[PBEsol ΔSCF on r²SCAN+rVV10 geometries] clean RuAl(110) surface, surface Ru atom (bonded to H, 6 Al and 4 Ru, and to C and Ga of the adsorbate; 0.2 Å above the adsorbate-free surface's top heavy atom) beside intact adsorbed GaEt3, 1.00 nm⁻² coverage (remark: its lab check passed, but had no case like this; partly dissociated, with a bond stretched by over 18%; at best metastable, as a reacted form is lower): core-level Ru 3d5/2 binding-energy shift (relative to the substrate's own line) = 0.13 eV